Simulation summary

Task: estimate the HSE06+SOC result for mobile holes (h⁺) in Y2TeO6 [P212121, no. 19] (remark: The holes are so heavy that they may hop rather than move in bands, which the calculation assumes).
Answer: thermopower S with 1e+18 carriers/cm³ at 300 K 804 uV/K, thermopower S with 1e+19 carriers/cm³ at 300 K 605 uV/K, thermopower S with 1e+20 carriers/cm³ at 300 K 406 uV/K and thermopower S with 1e+21 carriers/cm³ at 300 K 206 uV/K